Calculated properties

Calculations on rhombohedral Ni4Pd3 in R3m, No. 160 (alternating spin-up and spin-down (11-20) planes) with DFT (LDA) (remark: doubtful) yield a density of states within about 0.4 eV of the Fermi level of 1.938 states/eV per atom.